Calculated properties

compound  symmetry  method  volume [Å³ per atom]
cubic Pt$_{6}$AuSb  #225  rev-vdW-DF2  16.3